Calculated properties

According to HISS, a near-interface Ge vacancy in SiO2/Si0.5Ge0.5(001) (Si0.5Ge0.5 pseudomorphic to Si) (2.0 Å from interface 2 on the Si0.5Ge0.5 side, at a site with 1 Ge and 3 Si nearest neighbours) (remark: one site in one model; one charge is only metastable; the defect moves or rebonds away from this site; a nearby site is lower; a lower state of another sort isn't counted; includes a wider rearrangement of the stack; its rebonding leaves an atom further out short of a bond; not converged with the cell's size; the same calculation in HSE06 missed its lab check) has a -2/-3 CTL relative to the Si0.5Ge0.5 VBM of 1.12 eV.
According to r²SCAN+rVV10, SiH3(NiPr2) on free-standing single-layer h-BN (not dissociated, surface concentration 0.74E14 cm-2) has a shortest nonbonded H···B distance between adsorbate H and surface B of 2.78 Å.
At the ωB97X-D3(BJ) level, gaseous La(NH2)(OiPr)2 (name: amidodiisopropoxolanthanum) shows a charge on the La atom from Hirshfeld population analysis (HPA) of 0.99 e, a Hirshfeld charge on the NH2 ligand of -0.32 e and a Hirshfeld charge on each isopropoxo ligand of -0.34 e.
According to r²SCAN + harmonic transition-state theory, a regular carbon-carbon bond close to the polar-face 4H-SiC/SiO2 interface in model 4 (1.1 Å into the 4H-SiC from interface 1, the Si face, (0001), of 4H-SiC against SiO2, total charge 0, reaction: C-C + H2O → C-OH + H-C) (remark: one path at one site in one model; only H's modes are counted, with one too many at the saddle; no tunnelling; not checked against measurements) has a forward kinetic isotope effect, kH/kD, at 125 °C of 1.3, a forward kinetic isotope effect, kH/kD, at 400 °C of 1.2, a deuterium kinetic isotope effect (kH/kD) for the backward reaction at 125 °C of 1.0 and a deuterium kinetic isotope effect (kH/kD) for the backward reaction at 400 °C of 1.0.
At the r²SCAN-D4//ωB97X-D3(BJ) level, the gas-phase formation of Ga(CH3)2Br and BBr2CH3 from Ga(CH3)3 and BBr3 via ligand exchange (remark: not checked against measurements) shows a heat of reaction ΔH at 298 K of -113.2 kJ/mol.
At the ωB97X-D3(BJ) level, the reactant complex of the gas-phase ligand exchange Ir(CH2CHCHCH2)Cp + AlCl3 → Ir(CH2CHCHCH2)Cl + AlCpCl2 (singlet state) shows an entropy change from the isolated reactants at 298 K and 1 bar of -185.5 J/(mol K), a d(Ir–Al) of the additional bond between the reactants of 2.56 Å, a MBO of the extra Ir–Al bond between the two reactants of 0.50 and a sum of Hirshfeld atomic charges Σq over the fragment from reactant 1 of 0.49 e.
At the harmonic transition-state theory on rev-vdW-DF2 level, the reaction Al(N(CH3)2)3* → Al(N(CH3)2)2* + N(CH3)2* on Al-terminated RuAl(100) precovered with 2.5 (Cp) per nm² (surface cell area 1.61 nm²) (remark: this method missed its lab check on clean surfaces' barriers; any barrier to entering the layer is left out; may be too fast, as any rise to the separated fragments isn't counted) shows a decadic logarithm of the reactive sticking coefficient at 300 °C in the absence of blocking by the layer of -6.6.
At the r²SCAN level, R-3c α-Ga2O3 with 1.04% H_O (H concentration 6.5×10²⁰ cm⁻³) (neutral dopants in a periodic supercell, undoped r2SCAN lattice parameters, without SOC) (remark: not checked against measurements) shows an EF − EC (rigid-band approximation, undoped host at the same electron concentration) of 0.883 eV and an electronic density of states at EF from the undoped band structure, rigidly filled with the same number of conduction electrons of 1.3e+21 per eV per cm³.
According to r²SCAN+rVV10, the band of the Al-O stretch of O bonded to Al, C and Ru (one mode per cell) at the reacting site after the step AlMe2(OiPr) → AlMe(OiPr)* + Me* on clean Ru(0001) (cell area 1.0 nm²) (remark: not checked against measurements; the product may have lower forms) has a per-cell infrared absorption intensity for light polarized normal to the surface of 3.1 km/mol.
At the binary-encounter-Bethe (BEB) theory on G0W0 levels//ωB97X-D3(BJ) level, gaseous SiFBrI2 (name: bromofluorodiiodosilane) (remark: not checked against measurements) shows an ionization rate constant Kiz for Maxwellian electrons at Te = 2 eV of 6.5e-16 m³/s, an ionization rate constant Kiz for Maxwellian electrons at Te = 3 eV of 5.2e-15 m³/s, an ionization rate constant Kiz for Maxwellian electrons at Te = 5 eV of 3.2e-14 m³/s and an ionization rate constant Kiz for Maxwellian electrons at Te = 10 eV of 1.5e-13 m³/s.
At the optB88-vdW//rev-vdW-DF2 level, N(CH3)2-covered Al-terminated NiAl(100) (surface cell area 1.0 nm²) (remark: not checked against measurements) shows a mean formation energy per adsorbate at 1.0 per nm², referenced to CH4(g), NH3(g) and H2(g) of 0.29 eV, a mean formation energy per adsorbate at 2.0 per nm², referenced to CH4(g), NH3(g) and H2(g) of 0.28 eV, a mean formation energy per adsorbate at 3.0 per nm², referenced to CH4(g), NH3(g) and H2(g) of 0.34 eV, a mean formation energy per adsorbate at 4.0 per nm², referenced to CH4(g), NH3(g) and H2(g) of 0.40 eV, a mean formation energy per adsorbate at 5.0 per nm², referenced to CH4(g), NH3(g) and H2(g) of 0.53 eV and a mean formation energy per adsorbate at 6.0 per nm², referenced to CH4(g), NH3(g) and H2(g) of 1.03 eV.
According to HSE06 on r²SCAN geometries, a Zn atom (bonded to 4 O at 1.90 to 2.01 Å) in a-In-Zn-O (cation ratio In:Zn = 1:2) (pristine, quenched model 3) (remark: such values missed their lab check; a learned potential made the glass) has a C_Q (e²qQ/h) of ⁶⁷Zn of -17.3 MHz.
According to LDA, a GaSe-type Ga2SeTe homobilayer with Se-terminated inner faces, Te-terminated outer faces and Ga pairs mid-layer, sliding from the AbbA BccB to the AbbA CaaC stacking (anion positions in capital letters, lowest atomic plane first) (remark: not checked against measurements; the LDA lacks long-range dispersion) has an interlayer binding energy Eb of 9.65 meV/Å^2.
At the rev-vdW-DF2 level, Al(CH3)F_ads on platinum (111) (remark: this method missed its lab check; a bond is so stretched that an adsorbate may be little more than its pieces; some starts fell apart, so it may be short-lived) shows a formation energy referenced to solid Al and gas-phase CH4, HF and H2 of -3.12 eV.
According to DD-PBE0 on HSE06 geometries, a complex of a Sn-for-Si substitution and Li at an interstitial site in low quartz (SiO2) (charge 0, spin 1/2, about C1 symmetry, nucleus: O with 1 Si at 1.60 Å, 1 Li at 1.86 Å and 1 Sn at 2.07 Å, 2.07 Å from the atom with the most spin) has an isotropic hyperfine interaction with the oxygen-17 nucleus of -8.45 MHz, an axial component of the ¹⁷O hyperfine tensor, (A∥ − A_iso)/2 of -1.15 MHz, a ¹⁷O CQ of -4.77 MHz and a site spin magnetisation (Voronoi-cell integration) of 0.004 electrons.
According to DD-r²SCAN, Co on La's site in hexagonal La2O3 (space group P-3m1) (net spin 3 μB at charge -1 and 2 μB at charge -2, in a metastable form at charge -1) (remark: it has rearranged away from the named sites; the host also self-traps holes; such values missed their lab check) has a photon energy of vertical emission on hole capture at charge -2, if radiative of 2.93 eV.
According to RPBE, Ni at the Mo(110)/TaN(0001) coincidence interface with Ta-terminated WC-type TaN (areal solute density 1/1.05 nm⁻², commensurate 15:14 surface cells, θ = 0.4°, ε(TaN) = 1.4%, -0.7%) (remark: the same calculation in r2SCAN missed its lab check; an idealized interface, with no sites tried inside the TaN) has a change in Griffith work of interfacial separation per solute atom (Rice-Wang, negative if embrittling), solute on the molybdenum fracture surface of -0.36 eV.
At the r²SCAN level, Sn_i in amorphous Ta39Al14N47 (relaxed from the largest voids, site-averaged) (remark: a learned potential made the glass) shows a net atomic charge of Sn from Bader analysis, saddle point of the easiest hop of -0.12 e, a Bader volume of Sn at the saddle point of the lowest-barrier hop of 22.8 Å3, a magnetic moment on Sn at the transition state for the lowest-energy-barrier hop of 0 μ_B and a nearest-neighbour distance of Sn at the saddle point of the lowest-barrier hop of 2.46 Å.
According to r²SCAN+rVV10, the reaction N2H4 → NH2* + NH2* (dissociative adsorption) on clean Ti(0001) (1.19 nm² surface cell) (remark: r2SCAN+rVV10's magnetism here may be an artefact) has a ZPE correction to the adsorption energy of the unreacted adsorbed state of 0.06 eV and a ZPE correction to the reaction energy, separated reactants → product of -0.15 eV.
At the r²SCAN+rVV10 level, the reaction H2Se(g) → SeH* + H* (dissociative adsorption; SeH goes to the Ga atom and H to the P atom) at two bonded surface atoms (bare Ga and bare P) on adsorbate-free GaP(110) (1.25 nm² supercell) shows a change in the supercell dipole moment along the outward surface normal from the pre-reaction surface to the TS of 0.04 e Å and a change in the supercell's outward dipole moment upon forming the adsorbed products from the surface before the step of -0.13 e Å.
According to ωB97X-D3(BJ), the transition state for the gas-phase addition reaction MoO2Cl2 + HCOOH → MoO(HCOO)(OH)Cl2 (along the singlet reaction coordinate) has a magnitude of the imaginary wavenumber of 64 cm^-1 and a sum of Hirshfeld atomic charges Σq over the fragment from reactant 1 of 0.07 e.
At the DD-PBE0 on HSE06 geometries level, a complex of a N-for-O substitution and a N-for-O substitution in ZrHfO4 (space group Pc, #7) (polar orthorhombic phase, Hf and Zr in alternate (001) planes, charge +1, spin 1/2, on the O site with 1 Hf and 2 Zr at a mean 2.11 Å and the O site with 1 Hf and 2 Zr at a mean 2.11 Å, about C1 symmetry, nucleus: Zr with 6 O at 2.11 to 2.34 Å and 1 N at 2.19 Å, 3.03 Å from the atom with the most spin) (remark: the isotropic part is numerically unsure by about 3 MHz; the isotropic part lacks core polarization) shows a ⁹¹Zr Fermi contact term A_iso of -56.6 MHz.
At the r²SCAN level, cubic Al2Pt (space group Fm-3m, #225) (fluorite-type structure, uniaxial strain normal to (100), lateral lattice fixed) (remark: past the first instability in r2SCAN) shows a frequency of the softest non-translational phonon mode in a small supercell under 27% tensile strain (negative values denote imaginary modes) of -1.34 THz, a frequency of the softest non-translational phonon mode in a small supercell under 30% tensile strain (negative values denote imaginary modes) of -2.38 THz, a frequency of the softest non-translational phonon mode in a small supercell under 33% tensile strain (negative values denote imaginary modes) of -3.06 THz and a frequency of the softest non-translational phonon mode in a small supercell under 36% tensile strain (negative values denote imaginary modes) of -3.58 THz.
At the r²SCAN level, an extra Ar atom in amorphous WSi2 (in one cell, at the highest saddle of the easiest endless path, with nearby atoms W 2.59, Si 2.61, Si 2.62, Si 2.65, Si 2.70, W 3.21, W 3.32 Å away, without zero-point energy) (remark: not checked against measurements; a site's energy may be too low, if the glass itself settled; a most stable site has a host atom moved to another place, and a lower one may have been missed; for H in metallic glasses such barriers are mostly above the measured ones; a learned potential made the glass) shows an activation energy for diffusion Qd of 4.75 eV.